Simulation summary

Lu1 Pt2 Si2 (space group No. 139), keeping the LuCr₂Si₂ lattice / DFT-PBEsol / lowest optical phonon at the zone centre (negative if imaginary) 48.97 cm⁻¹
C3 Cr2 Ta2 (space group No. 12), biaxially strained by +3% in the (010) plane, cell otherwise fixed / SevenNet-l3i5 (machine-learned potential) (remark: without LO-TO splitting) / highest zone-center phonon frequency 640 cm⁻¹
Bi1 O6 Ra2 Y1 (space group No. 12) / DFT-PBEsol / volume 16.1 Å³ per atom
Al5 Ti1 (space group No. 167) / DFT-r2SCAN / formation energy -0.22 eV per atom